DFT results

interstitial H near the interface of amorphous Al2O3 on β-Ga2O3(-201), 4.7 Å into the amorphous Al2O3 from interface 1, bonded to 1 O at charge +1, bonded to 2 Al at charge -1 by DFT-HSE06 (remark: one site in one model; one charge is only metastable; its depth differs with its charge; this method missed its lab check; includes rebonding) => vertical level above valence band of β-Ga2O3 (charge 0 to +1) 0.83 eV, E_rel (q: 0 → +1, after the vertical transition) 5.94 eV, ΔQ (+1/0) 4.0 amu^½ Å
near-interfacial V_O center in the SiO₂ (amorphous)/β-Ga₂O₃(010) stack, 2-coordinated site (all Si) in amorphous SiO₂, 3.1 Å away from interface 1 by DFT-HSE06 (remark: one site in one model; a metastable level; a nearby site is lower; a lower state of another sort isn't counted; this method missed its lab check) => vertical level above valence band of β-Ga2O3 (charge +1 to 0) 3.20 eV, E_rel (q: +1 → 0, after the vertical transition) 2.07 eV, ΔQ (+1/0) 2.5 amu^½ Å